Calculated properties

Compound  Symmetry  Case  Functional  Remark  Result
amorphous Al₂O₃ layer on beta-Ga₂O₃(2̄01)  -  O atom (bonded to 1 H at 0.97 Å and 3 Al at 1.97 to 2.02 Å; bonded to the added H; 0.9 Å into the amorphous Al2O3 from the interface) at interstitial H (charge +1; 0.5 Å into the amorphous Al2O3 from the interface) in a stack  PBEsol ΔSCF on HSE06 geometries  atoms' shifts narrowly missed their lab check; one small model of the interface; the glass has partly ordered; includes this model's interface dipole  O 1s core-level shift relative to the mean line in defect-free β-Ga₂O₃ 2.44 eV; initial-state part of the O 1s shift (relative to the mean line inside the β-Ga2O3 without the defect) 1.20 eV; final-state (screening) part of the O 1s shift (relative to the mean line inside the β-Ga2O3 without the defect) 1.24 eV
amorphous In-Ga-Zn oxide (In:Ga:Zn = 2:3:1)  -  H atom (neighbours Ga at 1.61 Å (which has 4 O), In at 2.14 Å (4 O); nearest O at 2.45 and 2.47 Å) at an O vacancy holding one H (charge -1; as H on metal; the missing O was bonded to 1 In, 2 Ga and 1 Zn; nearest metals In at 1.6 Å, Ga at 2.0 Å, Ga at 2.1 Å, Zn at 2.7 Å and Ga at 3.5 Å)  DFT (r2SCAN)  such values missed their lab check, which had only other elements; a learned potential made the glass; it may ionize in a larger cell; metals trap two of the electrons, and in HSE06 such forms are almost never as stable as charge +1  ²H quadrupole coupling constant C_Q 0.071 MHz; electric field gradient asymmetry parameter 0.09
Hf₀.₇₅Zr₀.₂₅O₂ in the orthorhombic Pbcn structure with 6.25% Ge substitution on the cation sublattice  -  zero pressure, one Hf₂₃Zr₇Ge₂O₆₄ SQS  r2SCAN+rVV10  not checked against measurements  calculated bandgap energy (counting any defect levels) 4.73 eV
ordered In₀.₇₅Al₀.₂₅As  P4̄3m, no. 215  manganese at the indium position, ordered alloy  DD-RSH-CAM  not converged with the cell's size; spin-orbit coupling matters here, and is left out; may be too deep; less sure for a partly filled d or f shell; this method missed its lab check  (0/-) defect level above the top of the valence band 0.06 eV; (0/-) defect level below the bottom of the conduction band 1.09 eV
second transition state in the aqueous cleavage of the Si-O bond of Si(NH2)2(OH)-OSiH3 (a cluster model of silicon oxynitride) by H2PO4⁻  -  3 further explicit waters, etchant at 1 mol/L, associative path; at this point: Si-O breaks and H transfer  ωB97M-V/SMD//B3LYP-D4  -  Wiberg bond order (WBO) of the silicon–oxygen bond to the leaving group 0.20; net atomic charge of the silicon centre from intrinsic atomic orbitals 1.82 e; IAO partial charge of the leaving oxygen atom -0.88 e
HfO₂(001) (monoclinic, clean surface)  -  F atom (bonded to 2 Hf of the surface; one of 2 alike) of reacted XeF2 (split into Xe (on Hf) and 2 × F (on Hf)), adsorbed at a surface density of 0.95 × 10¹⁴ per cm²  HSE06 ΔSCF on r2SCAN+rVV10 geometries  not checked against measurements; the surface is metastable, as it has a lower form; other products may be lower  F 1s core-electron binding energy shift (ΔCEBE) relative to F bound to Xe in an isolated XeF₂ molecule -0.94 eV
wurtzite AlN  P6₃mc, no. 186  calcium at the aluminum position adjacent to calcium at the aluminum position, charge 0, spin 1, about C1 symmetry, nucleus: Al with 4 N at 1.84 to 1.89 Å, 1.84 Å from the atom with the most spin, mean of 2 alike  PBEsol on HSE06 geometries  -  ²⁷Al nuclear quadrupole coupling constant (NQCC) 3.76 MHz; Voronoi atomic spin population ρ 0.000 electrons
amorphous In-Ga-Zn oxide (In:Ga:Zn = 5:1:3)  -  Zn atom (bonded to 3 O and 1 H; to 4 O without the defect; 1.73 Å from the defect) at an O vacancy holding two H (charge 0; as two H on metals; the missing O was bonded to 2 In and 2 Zn; nearest metals In at 2.1 Å, Zn at 2.3 Å, In at 2.4 Å, Zn at 2.6 Å and Zn at 3.7 Å)  DFT (r2SCAN)  not checked against measurements; a learned potential made the glass; with the core hole its sign may differ  Zn 1s binding energy shift in the initial-state approximation, relative to the Zn mean in the pristine film 0.61 eV; defect-induced initial-state shift in the Zn 1s binding energy of the same atom 0.27 eV
2H-WSe₂  P6₃/mmc, no. 194  vacant tungsten site, spin-polarized, total moment 2 μB at charge state 0 and 3 μB at charge state -1, not the lowest-energy structure but a metastable one at charge state 0  HISS  the spin is unsure; such values missed their lab check  emission FWHM at 0 K for hole capture in charge state -1 0.05 eV
As₂Se₃ (amorphous)  -  reaction Se-Se + HF → Se-F + H-Se of one molecule with one Se-Se bond, reacting bond 2.35 Å long, chosen for a low transition-state energy, attacked atom Se bonded to 1 Se and 1 As, leaving atom Se bonded to 1 Se and 1 As, angle 92° to the bond  PBE0-D3(BJ) on r2SCAN+rVV10 geometries  the same calculation in r2SCAN+rVV10 missed its lab check on reaction energies; a learned potential made the glass; the attacked bond doesn't fully break  E(product) − E(empty glass) − E(free molecule) 1.27 eV
wurtzite GaN  P63mc  Li on Ga's site next to interstitial F, charge -2, spin 1/2, about Cs symmetry, nucleus: F with 1 Li at 1.76 Å, part of the defect, 2.18 Å from the atom with the most spin  DD-PBE0 on HSE06 geometries  -  isotropic part of the fluorine-19 hyperfine coupling 271 MHz; anisotropic ¹⁹F hyperfine constant b (A∥ = a + 2b) 175 MHz; Voronoi atomic spin population ρ 0.087 electrons
the aqueous cleavage of the Si-N bond of Si(NHSiH3)2(NH2)-NH2 (a cluster model of silicon nitride) by HF with H3O⁺  -  3 further explicit waters, etchant at 1 mol/L, its parts already together, associative path  LC-ωPBE-D3(BJ)/SMD//B3LYP-D4  this method missed its lab check; rough, as its top isn't a saddle; ωB97M-V's Si-N barriers are far below those from measured etch rates  base-10 logarithm of the per-bond Eyring rate in s⁻¹ at 25 °C and a pre-associated etchant concentration of 1 mol L⁻¹ 5.6